LDA predicts that neutral O$_{\mathrm{i}}$ in Au$_8$Pd$_4$Ca (space group C2/m) (26-atom supercell) (remark: doubtful) has a mean density of states in a window of roughly ±0.4 eV centred on E$_F$ of 0.398 states/eV per atom.